First-principles data

AgBiSnS₃ [Pmn2₁] by HSE06 with spin-orbit coupling → HSE06 conduction-band-edge Rashba constant 1.36 eV Å, uniaxial spin fraction at the CB edge (HSE06) 64 %, overall weight of one spin axis in the CB-edge spin texture with the HSE06 hybrid functional 64 %, valley splitting at the valence band maximum (HSE06) 0.000 meV, difference between the minimum direct gap and the fundamental gap (HSE06+SOC) 0.03 eV
Ga₂HTe₂Cl [Cm] by HSE06 with spin-orbit coupling → HSE06 conduction-band-edge Rashba constant 0.76 eV Å, uniaxial spin fraction at the CB edge (HSE06) 97 %, overall weight of one spin axis in the CB-edge spin texture with the HSE06 hybrid functional 97 %, valley splitting at the valence band maximum (HSE06) 0.000 meV, difference between the minimum direct gap and the fundamental gap (HSE06+SOC) 0.18 eV